Simulation summary

A neutral Pt vacancy in PtPd2Te6 (P-3m1) (36-atom cell, from the pure elements) was studied in DFT-HSE06 (remark: doubtful: it includes the strain energy of another functional's geometry), where its formation energy equals 2.36 eV.

Within SevenNet-l3i5 (machine-learned potential), tetragonal Ca₃Mg₄ (I4/mmm) is found to have an elastic stiffness c44 of 15.54 GPa and a Poisson's ratio from the Hill-averaged bulk and shear moduli of 0.343.